First-principles data

| crystal | symmetry | case | theory | remark | potential energy over the perfect crystal's (at the trajectory's highest frame) [eV] |
|---|---|---|---|---|---|
| Si | Fd-3m | recoiling Si atom, bonded to 4 Si, 144-atom cell at 0 K, kicked along [0.83 -0.98 -1], 5° from pointing at a bonded neighbour, on a line that passes 0.2 Å from the Si atom 2.4 Å ahead, one trajectory after a recoil of 14.3 eV | RPBE on r²SCAN geometries | not checked against measurements | 10.26 |
| Si3N4 | - | recoiling Si atom, β-Si3N4 structure, bonded to 4 N, 182-atom cell at 0 K, kicked about 3° off the line of one of its bonds, away from that neighbour, 68° from pointing at a bonded neighbour, 87° from the c axis, on a line that passes 1.4 Å from the N atom 4.8 Å ahead, one trajectory after a recoil of 39.1 eV | PBEsol on r²SCAN geometries | not checked against measurements | 29.71 |